Simulation summary

Task: estimate the HSE result for a complex of a substitutional S dopant and a substitutional Sb dopant in c-Si (charge 0, spin 1/2, about C3v symmetry, nucleus: Sb with 3 Si at 2.54 Å, part of the defect, 3.87 Å from the atom with the most spin) (remark: the cell is far too small for this state; rough, as it's sensitive to the k-mesh; the isotropic part lacks core polarization).
Answer: isotropic ¹²¹Sb hyperfine coupling constant 288 MHz and anisotropic ¹²¹Sb hyperfine constant b (A∥ = a + 2b) 1.17 MHz